[PBEsol on r2SCAN+rVV10 geometries] perovskite compound CaTiO3, epitaxial (110) film, in-plane biaxial strain of -2%, orthorhombic Pnma, pseudocubic cell with a ≤ b (remark: not checked against measurements): average calcium Born charge along a = 2.44 e, mean Born effective charge Z*bb of Ca = 2.44 e, average c-axis Born charge of calcium = 2.39 e, average titanium Born charge along a = 6.88 e, mean Born effective charge Z*bb of Ti = 6.88 e, average c-axis Born charge of titanium = 7.12 e
[PBEsol on r2SCAN+rVV10 geometries] perovskite CaTiO3 supercell of 8 formula units with 1 Ti replaced by Ga and another 1 by Nb, stress-free P1 cell, most stable ordering found, pseudocubic frame with a ≤ b ≤ c (remark: not checked against measurements): average calcium Born charge along a = 2.42 e, mean Born effective charge Z*bb of Ca = 2.47 e, average c-axis Born charge of calcium = 2.46 e, average titanium Born charge along a = 6.63 e, mean Born effective charge Z*bb of Ti = 6.86 e, average c-axis Born charge of titanium = 6.55 e
[PBEsol on r2SCAN+rVV10 geometries] La/N co-doped CaTiO3 perovskite (1 La replacing Ca and 1 N replacing O per 8 f.u.), stress-free P1 cell, most stable ordering found, pseudocubic frame with a ≤ b ≤ c (remark: not checked against measurements): average calcium Born charge along a = 2.45 e, mean Born effective charge Z*bb of Ca = 2.45 e, average c-axis Born charge of calcium = 2.47 e, average lanthanum Born charge along a = 4.09 e, mean Born effective charge Z*bb of La = 4.37 e, average c-axis Born charge of lanthanum = 4.06 e
[PBEsol on r2SCAN+rVV10 geometries] perovskite SrTiO3 with 1 Ca substituting for Ti and 1 O vacancy per 4 formula units, zero-stress geometry with Cm symmetry, lowest-energy atomic arrangement found, axes chosen so that apc ≤ bpc ≤ cpc (remark: not checked against measurements; the perovskite cell is partly reconstructed): average calcium Born charge along a = 2.56 e, mean Born effective charge Z*bb of Ca = 2.48 e, average c-axis Born charge of calcium = 3.33 e, average oxygen Born charge along a = -2.70 e, mean Born effective charge Z*bb of O = -2.63 e, average c-axis Born charge of oxygen = -2.50 e